Calculated properties

rev-vdW-DF2//r²SCAN+rVV10 gives Mo(C6H6)2 adsorbed on methylated amorphous SiO2 (a model of SiOCH), with 2.8 Si-CH3 and 1.4 OH per nm² (1.45 nm² cell) (remark: not checked against measurements; a structure isn't fully relaxed; one patch of a glass that a learned potential made; the slab may have a lower form) a ΔE_ads for the molecularly adsorbed state (negative = stable) of -0.67 eV. rev-vdW-DF2//r²SCAN+rVV10 predicts that HfCl4 adsorbed on a full inhibitor layer of pivalic acid (bound by tBuCOOH → C5H9O2* + ½ H2; 3.8 per nm²) on bare Ru(0001) (1.57 nm² cell) (remark: not checked against measurements) has a ΔE_ads for the molecularly adsorbed state (negative = stable) of -0.44 eV.